First-principles data

Rb₂AgCl₇ in C2/m, No. 12 | r2SCAN+rVV10 | electron band mass: 0.81 m_0
La₃PSe₂ in Immm, No. 71 | PBEsol | B_0: 78 GPa
ScTiO in P4/nmm, No. 129 | SevenNet-l3i5 (machine-learned potential) (remark: doubtful: it relaxed to a cell whose proportions differ from the given one's by over 8%) | B_0: 144 GPa
(112̄0)-oriented RaGaAs surface in P3m1, No. 156, 10.9 Å slab | SG4 (remark: doubtful: it includes the strain energy of another functional's geometry) | E_surf: 0.5 J/m2
NaLa₂FeO₆ in R3̄, No. 148, point defect Co_Fe, substituted fraction x = 1/4 | r2SCAN+rVV10 | substitution energy: 1.9 eV
La₆Sn₃O₂ in I4/mmm, No. 139 | PBEsol | B_0: 64 GPa
BaMoSbO₆ in P312, No. 149, point defect Oᵢ×, relative to the pure elements, supercell of 27 atoms | HSE06 (remark: doubtful: it includes the strain energy of another functional's geometry) | energy of formation: -0.3 eV
Au₁₅AgIn₄ in P4/mmm, No. 123 | r2SCAN | lattice parameter a: 4.193 angstrom | c lattice constant: 20.71 angstrom
(112̄0)-oriented Np₂NSb surface in R3̄m, No. 166, 5.0 Å slab | PBEsol | density of states N(E) averaged over approximately E_F ± 0.2 eV: 3.272 states/eV per atom | spin polarization around the Fermi energy: 77.95 %
KIrTeSe in C2/m, No. 12 | LAK (remark: doubtful: it includes the strain energy of another functional's geometry) | heat of formation: -0.7 eV/atom
Ti₃TaAl₂C₂ in P3m1, No. 156, point defect Hf_Ti (site 2 of 3), substituted fraction x = 1/12 | HSE06 | density of states N(E) averaged over approximately E_F ± 0.4 eV: 0.266 states/eV per atom
(112̄0)-oriented SrAl₂As₂ surface in P6₃/mmc, No. 194, 4.0 Å slab | LDA (remark: doubtful: it includes the strain energy of another functional's geometry) | E_surf: 0.7 J/m2
TiNb₃ in Fm3̄m, No. 225, point defect Zr_Ti, substituted fraction x = 1/8 | PBEsol | density of states N(E) averaged over approximately E_F ± 0.4 eV: 1.594 states/eV per atom
In₃Ag₅ in Amm2, No. 38 | r2SCAN | cell volume per atom: 19 Å^3/atom
Hg₈S₆TeSe in Pm, No. 6 | Stillinger-Weber (force field) | cell volume per atom: 26 Å^3/atom
Au2AgAlTe4 in I-42m, Mn substituting for Au, 1 in 8 | PBEsol | substitution energy: 0.0 eV
ZnTe in Pmmn, Ga substituting for Zn (site 1 of 2), 1 in 12 | HSE06 (remark: doubtful: it includes the strain energy of another functional's geometry) | substitution energy: 1.3 eV
Ta₂Mo₃CrC₆ in P3m1, No. 156, point defect V_Ta× (site 1 of 2), relative to the pure elements, supercell of 48 atoms | r2SCAN-L (remark: doubtful: it includes the strain energy of another functional's geometry) | energy of formation: 4.0 eV
zinc oxide (ZnO) in P3m1, No. 156, point defect Cd_Zn (site 6 of 6), substituted fraction x = 1/18 | AM05 | calculated largest spacing between adjacent energy levels near the Fermi level: 0.786 eV | calculated highest occupied to lowest unoccupied eigenvalue gap: 0.786 eV; vs measured: undoped ZnO (wurtzite, P63mc): band gap = 3.37 eV
Nb₃Si₂ in P4/mbm, No. 127, point defect Cr_Nb (6-fold site), substituted fraction x = 1/18 | SevenNet-0 (machine-learned potential) | substitution energy: 1.1 eV
plutonium(III) oxysulfide (Pu₂O₂S) in P3̄m1, No. 164 | r2SCAN | largest single-site spin moment (m_max): 4.929 Bohr magnetons
Na₃Sr₃P₂Sb in P31m, No. 157, point defect C_P, substituted fraction x = 1/6 | r2SCAN | total magnetic moment per cell: 1.001 Bohr magnetons | largest single-site spin moment (m_max): 0.429 Bohr magnetons
β-B₃Si, point defect Tl_Si (site 1 of 2), substituted fraction x = 1/16 | LDA (remark: doubtful: it includes the strain energy of another functional's geometry) | substitution energy: 2.9 eV
SnGe₁₃ in Imm2, No. 44, point defect V_Ge× (site 2 of 7), Ge-rich limit, 28-atom supercell | PET-OMAD-S (machine-learned potential) | energy of formation: 1.5 eV